DFT results

Task: estimate the r2SCAN+U result for Mg10Mn2V3O15 (Cm).
Answer: spin-spiral energy gain over the lowest collinear state 3.7 meV per magnetic atom and canting angle from collinear alignment of the spin spiral's closest spins that rotate relative to each other 80 deg